Calculated properties

| Crystal | Space group | Case | Theory | Result |
|---|---|---|---|---|
| orthorhombic lanthanum orthotantalate | - | - | MACE-MPA-0 (machine-learned potential) | formation energy -3.4 eV per atom |
| LaLu2F3At6 | Cm | - | rVV10 | hole mass (harmonic mean over directions) 0.418 m_e |
| LaRhGe | P-6m2 | on the lattice of LaNiGe | PBEsol+DMFT | calculated band gap 0.0 eV |
| InAl2P3 | P3m1 | +0.5% biaxial strain in the (0001) plane | r²SCAN | lattice constant a 3.987 Å; lattice constant c 9.716 Å; density 3.249 g/cm³; mean distance to the nearest neighbour 2.394 Å; shortest distance from Al to its first shell of neighbours 2.352 Å; longest distance from Al to its first shell of neighbours 2.417 Å |